{"compound": "Nb2S", "space_group": "P63/mmc", "system": "(0001) surface", "method": "r2SCAN+D4", "remark": "perhaps lowered by a distortion", "surface energy [J m-2]": 2.18}
{"compound": "MnCu3As2 (001) surface", "space_group": "P4/nmm", "method": "r²SCAN", "surface energy [J m-2]": 0.59}
{"compound": "RhSF (112) surface", "space_group": "P4_2/mmc", "method": "r²SCAN", "remark": "perhaps lowered by a distortion", "surface energy [J m-2]": 0.92}
{"compound": "LiAs3O8 (111) surface", "space_group": "P2_1/c", "method": "r²SCAN", "surface energy [J m-2]": 0.93}
{"compound": "ZnGa2GeAs4", "space_group": "I-4", "system": "(121) surface", "method": "r²SCAN", "surface energy [J m-2]": 0.74}
{"compound": "SrTa2Se4 (110) surface", "space_group": "Pbcm", "method": "r2SCAN+rVV10", "surface energy [J m-2]": 0.84}
{"compound": "ZrIr (110) surface", "space_group": "P2_1/m", "method": "r²SCAN", "surface energy [J m-2]": 1.86}
{"compound": "Y2Ru2Sn (011) surface", "space_group": "Immm", "method": "r²SCAN", "surface energy [J m-2]": 1.43}
{"compound": "RbAuCl4 (rubidium tetrachloroaurate(III))", "space_group": "C2/c", "system": "(11-1) face", "method": "r2SCAN+rVV10", "surface energy [J m-2]": 0.23}
{"compound": "Sr5Ge2 (100) surface", "space_group": "C2/c", "method": "r²SCAN", "surface energy [J m-2]": 0.50}
{"compound": "MgB (10-10) surface", "space_group": "R-3m", "system": "different surface termination", "method": "r²SCAN", "surface energy [J m-2]": 1.69}
{"compound": "CsCuTe (11-20) surface", "space_group": "R-3", "method": "r²SCAN", "remark": "perhaps lowered by a distortion", "surface energy [J m-2]": 0.21}
{"compound": "Th5Be4Ga2Ge2Si3 (0001) surface", "space_group": "P3m1", "method": "r²SCAN", "surface energy [J m-2]": 0.60}
{"compound": "LiAlC", "space_group": "F-43m", "system": "(111) surface", "method": "r2SCAN+rVV10", "remark": "may be polar", "surface energy [J m-2]": 2.12}
{"compound": "Al2Ge2O7 (-121) surface", "space_group": "P-1", "method": "r²SCAN", "surface energy [J m-2]": 1.39}
{"compound": "Ba2AlNbO6 (barium aluminum niobate)", "space_group": "P6_3/mmc", "system": "(11-22) face", "method": "r²SCAN", "surface energy [J m-2]": 1.22}
{"compound": "LaCu16Ga8Al7Te32 (110) surface", "space_group": "P-4", "method": "r²SCAN", "surface energy [J m-2]": 0.37}
{"compound": "TeClF5", "space_group": "P1", "system": "(010) surface", "method": "r2SCAN+rVV10", "surface energy [J m-2]": 0.10}
{"compound": "La2Si2O7 (lanthanum pyrosilicate)", "space_group": "C2/m", "system": "(20-1) face", "method": "r²SCAN", "surface energy [J m-2]": 1.01}
{"compound": "TiTc2Si (110) surface", "space_group": "Fm-3m", "method": "r²SCAN", "surface energy [J m-2]": 2.34}
{"compound": "Pd2IrSbTe2 (013) surface", "space_group": "Pnma", "method": "PBEsol", "surface energy [J m-2]": 0.79}
{"compound": "LiVIr2 (111) surface", "space_group": "Fm-3m", "method": "r2SCAN+rVV10", "surface energy [J m-2]": 3.35}
{"compound": "Ca5SnTe6 (01-13) surface", "space_group": "P-3m1", "method": "r2SCAN+rVV10", "surface energy [J m-2]": 0.47}
{"compound": "CrSn6Ge6Te13 (10-1) surface", "space_group": "P1", "method": "PBEsol", "surface energy [J m-2]": 0.36}
{"compound": "Cr3Si4 (110) surface", "space_group": "I4/mmm", "system": "NM calculation", "method": "r²SCAN", "surface energy [J m-2]": 1.93}
{"compound": "Mg2Ti3O8 (210) surface", "space_group": "P4_332", "method": "r²SCAN", "surface energy [J m-2]": 1.13}
{"compound": "Hf3TaWSi3N (21-31) surface", "space_group": "P-31m", "method": "PBEsol", "surface energy [J m-2]": 2.64}
{"compound": "CsBO2", "space_group": "R-3c", "system": "(10-11) surface", "method": "r2SCAN+rVV10", "surface energy [J m-2]": 0.31}
{"compound": "MgSc2O4 (210) surface", "space_group": "Fd-3m", "method": "r²SCAN", "surface energy [J m-2]": 1.65}
{"compound": "Cu2HgSnTe2S2 (001) surface", "space_group": "C2", "method": "r2SCAN+rVV10", "surface energy [J m-2]": 0.50}
{"compound": "EuZn7V16O48 (111) surface", "space_group": "C2/m", "method": "r²SCAN", "surface energy [J m-2]": 0.70}
{"compound": "Heusler Pd2TiAl (111) surface", "method": "r²SCAN", "surface energy [J m-2]": 1.77}